Simulation summary

- TaC in Fm-3m, migration of the Ar interstitial, resting configuration: Ar substitutes for C and expels it, in Ar gas at 1 bar, ideal dilute solution without compound formation: r2SCAN + harmonic transition-state theory (remark: not checked against measurements; the small cell strains the interstitial, raising its energy; the small cell strains the saddle, raising its energy; a lower path may have been missed) log10 P (permeability in atoms/m/s, T = 100 °C) -224.5, log10 P (permeability in atoms/m/s, T = 400 °C) -117.7, log10 P (permeability in atoms/m/s, T = 800 °C) -68.1
- BN in F-43m, Mg on B's site, net spin 1 μB at charge 0 and 0 μB at charge -1: DD-r2SCAN (remark: from an extrapolated curve; such values missed their lab check) relaxation energy in charge state 0, from the equilibrium geometry of charge state -1 0.42 eV, mean number of phonons emitted (Huang–Rhys factor) on relaxing in charge state 0 from the charge -1 geometry 3.7
- AbA-CaC-stacked bilayer of Janus H-MoSTe (Te-Mo-S, bottom to top) on MoSe2, sites labeled bottom to top, uppercase for anions and lowercase for cations, strained to the same lattice parameter: optB86b-vdW (remark: not checked against measurements) VBM relative to the vacuum level above -6.118 eV, energy of the conduction band bottom with the top-side vacuum level set to zero -5.334 eV
- clean c-TaN(100) with a distorted structure, intact adsorbed CO2, adsorbed at an areal density of 0.65/nm²: r2SCAN on r2SCAN+rVV10 geometries (remark: the thin slab distorts; the surface is metastable, as it has a lower form; a bond of the surface opens) work function with the adsorbate present 3.87 eV
- bare AlN (10-10) substrate, Cl atom (bonded to N of the surface) of reacted Cl2 (split into Cl (on Al) and Cl (on N)), adsorbed at an areal density of 1.08/nm²: r2SCAN ΔSCF on r2SCAN+rVV10 geometries (remark: its lab check passed, but had no case like this; other products may be lower; less sure, as electrons probably drifted into a level that the hole pulls down) E_B(Cl 2p3/2) (adsorbate-free surface E_vac = 0, calibrated to one experimental line) 205.54 eV
- gaseous HfCl3(NSi2H6), name: trichloro(disilylamido)hafnium: CCSD(T)//ωB97X-D3(BJ) (remark: not checked against measurements) ionisation energy (vertical) 10.42 eV, adiabatic ionization potential 9.63 eV, vertical first electron affinity 0.12 eV, EA (adiabatic) 0.98 eV, negative-ion vertical detachment energy 2.21 eV
- SiO2/4H-SiC stack with (0001) and (000-1) interfaces, C atom (bonded to 1 H at 1.09 Å and 3 Si at 1.99 to 2.01 Å; 3.7 Å from the defect's centre; 0.5 Å into the amorphous SiO2 from the interface at the Si face (0001) of 4H-SiC) at an O vacancy (charge 0; 2.7 Å into the amorphous SiO2 from the interface at the Si face (0001) of 4H-SiC) in a stack: HSE06 ΔSCF (remark: atoms' shifts narrowly missed their lab check; one small model of the interface) C 1s BE shift vs. the same atom without the defect 0.03 eV
- H2 on Mo(321) with 1.8 preadsorbed C6H6 per nm², supercell area of 1.67 nm²: rev-vdW-DF2 (remark: it may split as it lands) Bader charge on the adsorbate (net) -0.19 e, change in work function due to adsorption -0.01 eV, highest adsorbate normal-mode frequency (harmonic approximation) 2352 cm^-1
- fluorine-terminated m-ZrO2(-111) with a F surface density of 18.0 nm⁻², reaction ZrCl2* + F* + HCl(g) → ZrCl3* + HF(g) at a top Zr atom (originally bonded to 6 F; already out on the surface, 6.4 Å from its lattice site), 1.33 nm² supercell with the surface rebuilt: r2SCAN+rVV10 (remark: not checked against measurements; the surface has many rebuilt forms, and lower ones may exist; the surface is metastable, as it has a lower form) reaction energy of ligand uptake 0.25 eV
- Si(100)-(2×1) with 0.5 ML OH and 0.5 ML H (one of each on every dimer, OH all on one side of the row), band of the bend of OH bonded to Si (mixed with the Si-O stretch of OH bonded to Si; motion of the slab's own bonds; the lower in wavenumber of 2 such; one mode per cell) at the reacting site before the step O-H* + O-MoO2Cl* → (O)2MoO2* + HCl (earlier: MoO2Cl2 binds at O-H and loses Cl as HCl), 1.2 nm² surface cell: PBEsol (remark: not checked against measurements; another conformer than in r2SCAN+rVV10) out-of-plane IR intensity per cell 1.7 km/mol
- hydroxylated (010) surface of β-Ga2O3 with terminal and bridging OH densities of 5.8 and 5.8 nm⁻², respectively, reaction O-H* + GaMe2(OiPr) → O-GaMe(OiPr)* + CH4 (first ligand exchange), 1.37 nm² supercell: rev-vdW-DF2//r2SCAN+rVV10 (remark: r2SCAN+rVV10 missed its lab check on barriers; a higher saddle may lie on the way; other bonds change too) transition-state energy relative to the adsorbed state 1.39 eV, saddle-point energy relative to the separated reactants -0.23 eV, reverse reaction barrier relative to the adsorbed product state 1.97 eV, overall reaction barrier, maximum energy rise from any state to a subsequent state, including product desorption 1.39 eV
- bixbyite In2O3 in Ia-3, Ir-for-In substitution (Ir_In), indium site having 6 oxygen neighbours, mean distance 2.18 Å, excess of spin-up over spin-down worth 1 μB at charge +1 and 0 μB at charge 0: HISS (remark: such values missed their lab check) relaxation energy in charge state +1, from the equilibrium geometry of charge state 0 0.80 eV, mean number of phonons emitted (Huang–Rhys factor) on relaxing in charge state +1 from the charge 0 geometry 14, energy of the effective phonon mode at charge +1, 1D configuration coordinate for the +1/0 transition 51 meV, relaxation energy in charge state 0, from the equilibrium geometry of charge state +1 0.81 eV, mean number of phonons emitted (Huang–Rhys factor) on relaxing in charge state 0 from the charge +1 geometry 15, energy of the effective phonon mode at charge 0, 1D configuration coordinate for the +1/0 transition 50 meV
- amorphous In-Ga-Zn oxide (In:Ga:Zn = 4:2:3), O atom (bonded to 2 In and 2 Zn; 3.08 Å from the defect) at an O vacancy with one H 3.5 Å away (charge -1; as H on metal; the missing O was bonded to 3 In and 1 Zn; the metals nearest to the vacant site are In at 1.9 Å, In at 2.2 Å, In at 2.2 Å, In at 2.4 Å and Zn at 2.9 Å): HSE06 on r2SCAN geometries (remark: such values missed their lab check; a learned potential made the glass; it may ionize in a larger cell; metals trap two of the electrons, and in HSE06 such forms are almost never as stable as charge +1) ¹⁷O C_Q 3.13 MHz
- substitutional Pd impurity at a lattice site 0.7 Å beneath the (10-10) surface of Ru: RPBE on rescaled rev-vdW-DF2 geometries (remark: the same calculation in rev-vdW-DF2 missed its lab check on pure metals) formation energy of substitutional Pd on the Ru site (referenced to the elemental solids) 0.07 eV, seg. energy (ref. like site at depth 4.6 Å, negative favors this site) -0.41 eV
- CoSi2 in Fm-3m, F migration by the interstitial mechanism, under 1 bar each of HF and H2, as if the solution stayed dilute and no compound formed: RPBE + harmonic transition-state theory on rescaled r2SCAN geometries and vibrations (remark: not checked against measurements; reaching this path from the most stable site may cost more) log10 P (permeability in atoms/m/s, T = 100 °C) -32.7, log10 P (permeability in atoms/m/s, T = 400 °C) -10.0, log10 P (permeability in atoms/m/s, T = 800 °C) 0.6
- Al(N(CH3)2)3 adsorbed on Al/Sc-terminated Al3Sc(111) precovered with 5.4 I per nm², supercell area of 2.03 nm²: r2SCAN+rVV10//rev-vdW-DF2 (remark: the same calculation in rev-vdW-DF2 missed its lab check on clean surfaces; the surface itself rearranges) adsorbate binding energy (negative = attractive) -0.88 eV
- the gas-phase abstraction TiCpCl3 + GeH3 → TiCpCl2 + GeH3Cl: CCSD(T)//ωB97X-D3(BJ) (remark: the same calculation in ωB97M-V missed its lab check on transition metals' reaction enthalpies) 298 K reaction enthalpy -53.8 kJ mol⁻¹
- InSb (F-43m) at a substitutional Si doping level of 9.0×10²⁰ cm⁻³ (Sb-site dopant fraction x = 6.25%), periodically arranged neutral impurities, cell dimensions from r2SCAN+rVV10 for the undoped crystal, no spin-orbit interaction: TASK on r2SCAN geometries (remark: not checked against measurements) rms hole–impurity matrix element times supercell volume at momentum transfer 0.68 Å⁻¹, 0.27 eV from the band edge 37 eV Å³
- Pd_Mo defect at a depth of 4.6 Å in Mo/Si-terminated tetragonal MoSi2(110): r2SCAN+rVV10 on rescaled rev-vdW-DF2 geometries (remark: the same calculation in rev-vdW-DF2 missed its lab check on pure metals) formation energy of substitutional Pd on the Mo site (referenced to the elemental solids) 2.36 eV
- amorphous In-Ga-O with In:Ga = 1:1, Ga atom (bonded to 4 O; 3.98 Å from the defect) (the lower in coupling of 2 such) at an O vacancy (charge 0; the missing O was bonded to 1 In and 2 Ga; nearest metals Ga at 1.5 Å, Ga at 1.7 Å, In at 2.3 Å, In at 3.5 Å and In at 3.6 Å): r2SCAN (remark: such values missed their lab check; a learned potential made the glass) gallium-71 quadrupolar coupling C_Q -24.9 MHz, quadrupolar asymmetry 0.49
- pristine monoclinic HfO2(001), F atom (in C5HF6O2; bonded to C; F-C 1.35 Å; one of 3 alike) of reacted hexafluoroacetylacetone (enol) (split into C5HF6O2 (on Hf and O) and H (on O)), adsorbed at an areal density of 0.95/nm²: r2SCAN on r2SCAN+rVV10 geometries (remark: the surface is metastable, as it has a lower form; other products may be lower) ground-state QTAIM charge of F -0.66 e, Bader charge on F in the core-hole state, including the charge of the hole 0.07 e, number of electrons gained by the adsorbate on core-hole formation from Bader analysis, which overestimates the charge transfer 0.15, peak-to-peak variation of the initial-state fluorine 1s shift among like atoms 0.17 eV
- lone Cr adatom on stepped Pd(111) at the B step (triangular microfacet): transition-state theory on r2SCAN+rVV10 with PBEsol's prefactor (remark: this method missed its lab check on barriers; the adatom is metastable, as it's lower once it enters or rearranges the surface; the slab's magnetism may be an artefact; the prefactor is assumed, and may be tenfold off) frequency per pathway of exchange descent at the step edge at 25 °C 5.1e+08 s⁻¹, frequency per pathway of exchange descent at the step edge at 100 °C 2.8e+09 s⁻¹, frequency per pathway of exchange descent at the step edge at 250 °C 1.9e+10 s⁻¹, frequency per pathway of exchange descent at the step edge at 400 °C 5.4e+10 s⁻¹
- clean (11-20)-oriented InN surface, reaction Ga(C2H5)3(g) → Ga(C2H5)2* + C2H5* (dissociative adsorption; Ga(C2H5)2 goes to the N atom and C2H5 to the In atom) at two bonded surface atoms (bare In and bare N), 1.40 nm² supercell: r2SCAN+rVV10 (remark: this method missed its lab check on barriers) transition-state energy relative to the adsorbed state 0.31 eV, saddle-point energy relative to the separated reactants -2.10 eV, E_a,rev 0.40 eV
- polar orthorhombic (Pca21) Hf0.5Zr0.5O2 with Al on 12.5% of the cation sites and Mo on 6.25% of the cation sites, stress-free, one quasi-random Hf13Zr13Al4Mo2O64 cell: HSE06 on r2SCAN+rVV10 geometries (remark: not checked against measurements) calculated band gap E_g (counting any defect levels) 3.10 eV
- otherwise H-covered Ge(001)-2×1, reaction SiH2Cl2(g) → SiH2Cl* + Cl* (dissociative adsorption; SiH2Cl goes to the Ge atom and Cl to the Ga atom) at the two atoms of one dimer (bare Ge and bare Ga), 2.56 nm² cell: HSE06-D3(BJ)//r2SCAN+rVV10 (remark: not checked against measurements) precursor-state adsorption energy before reaction (negative = bound) -0.69 eV
- N2H4* decomposition to 2 NH2* on the acetylacetonate-covered Ir(111) surface (1.9 ligands/nm²), 1.61 nm² cell, acac: acetylacetonate: harmonic transition-state theory on r2SCAN+rVV10//rev-vdW-DF2 (remark: the same calculation in rev-vdW-DF2 missed its lab check on clean surfaces' barriers) log10 of the forward rate constant in s⁻¹ at 200 °C 10.1, log10 of the forward rate constant in s⁻¹ at 300 °C 10.4, log10 of the forward rate constant in s⁻¹ at 400 °C 10.7, log10 of the reverse rate constant in s⁻¹ at 300 °C, per site at unit coverages 1.5
- 4H-SiC, Cd-for-Si substitution (Cd_Si), 4H phase, 1×10²⁰ defects/cm³ on Si h sites, +1 charge state, spin moment 3 μ_B each, excluding scattering by free carriers, isotropic average: PBEsol (partly with r2SCAN force constants) + T-matrix and Boltzmann transport (remark: the same calculation in r2SCAN missed its lab check on dopants that give free carriers; leaves out scattering by the defect's spin or reorientation; from a small supercell, whose images affect the defect strongly; sensitive to a small gap between the defect's levels) κ_L (300 K, defect mass perturbation only) 165 W/(m·K)
- alpha-quartz GeO2 in P3121, Al on Ge's site next to Al on Ge's site, charge -1, spin 1/2, about C1 symmetry, nucleus: Al with 4 O at 1.72 to 1.83 Å, part of the defect, 1.83 Å from the atom with the most spin, mean of 2 alike: PBEsol on HSE06 geometries (remark: the isotropic part lacks core polarization) ²⁷Al isotropic hyperfine coupling constant -24.2 MHz, ²⁷Al dipolar hyperfine coupling b (A_∥ = a_iso + 2b) 0.90 MHz
- gas-phase ligand exchange between Ti(CH3)Cl3 and Al(N(CH3)2)3 to form Ti(N(CH3)2)(CH3)Cl2 and Al(N(CH3)2)2Cl: ωB97X-D3(BJ) ΔS_rxn at 298 K and 1 bar 31.8 J/(mol K), ΔZPE of reaction 0.6 kJ mol⁻¹
- TiAlN2 in I41/amd, Be diffusion by exchange with a vacancy, atomically ordered alloy, impurity substituting for nitrogen and paired with a vacant nitrogen site: RPBE on r2SCAN geometries (remark: not checked against measurements) vacancy–solute binding energy, positive for attraction 0.50 eV
- the gas-phase dissociation PtMe2(PMe3) → PtMe(PMe3) + CH3: PBE0-D3(BJ)//ωB97X-D3(BJ) (remark: not checked against measurements) energy required to break the bond at T = 0 K 2.41 eV
- bilayer of H-MoSTe (S-Mo-Te from the bottom) in AbA BcB stacking, stacking sequence read from the bottom up, capital letters denote anions: rev-vdW-DF2 (remark: not checked against measurements; rough, as the gap is nearly or fully closed; sensitive to the choice of valence shells) distance from the top atomic plane of the lower layer to the bottom atomic plane of the upper layer 3.145 Å